Simulation summary

HSE06 ΔSCF on r2SCAN+rVV10 geometries run on hydroxyl-covered monoclinic HfO₂(1̄11) with OH densities of 2.3 nm⁻² (terminal) and 2.3 nm⁻² (bridging), surface Hf atom (bonded to 6 O, and to O of the adsorbate; 1.8 Å below the adsorbate-free surface's top heavy atom) beside intact adsorbed BuPO3H2, surface coverage 0.76 nm⁻² (remark: its lab check passed, but had no case like this; its calibration, in a metal, may not carry over; at best metastable, as a reacted form is lower; less sure for a transition metal in a compound) finished: Hf 4f7/2 XPS binding energy referred to the vacuum level of the surface before adsorption and calibrated to a single measured peak = 21.44 eV